Computed values

The reaction 1/2 I2(g) → I(surface) on bare Cu(111) following iodine adsorption, 13.7 × 10¹⁴ cm⁻² I added (0.66 nm^2 surface supercell) was studied in rev-vdW-DF2//r2SCAN+rVV10 (remark: r2SCAN+rVV10 missed its lab check; a rebuilt layer, which a real surface needn't reach; r2SCAN+rVV10's magnetism here may be an artefact), where its mean ΔE_rxn from zero up to this coverage equals -0.94 eV and its coverage-averaged reaction energy, 9.1 nm⁻² → this coverage equals -0.55 eV. Within r2SCAN+rVV10, the reaction Cl(surface) + HF(g) → F(surface) + HCl(g) on Si(100)-(2×1), with one Cl on each dimer atom, after replacing 0.8 Cl per nm² by F (1.18 nm² cell) (remark: this method missed its lab check on metals) is found to have a mean ΔE_rxn from zero up to this coverage of -0.18 eV.